Computed values

We ran r2SCAN on a neutral W-on-Pd antisite (site 3 of 5) in WMnPd14 [P4/mmm] (32-atom cell) and found that its density of states within about 0.4 eV of the Fermi energy is 0.786 states/eV per atom, its spin polarization near the Fermi level is 0.18 %, its net spin magnetisation per cell is 8.407 μ_B and its maximum local spin moment is 4.253 μ_B.